At the GGA-PBEsol level, HoVB4 (P6/mmm) shows a V/N of 9.4 Å³ per atom.
At the r2SCAN+rVV10 level, GaCsCl3 (Fm-3m) shows a V/N of 28.2 Å³ per atom.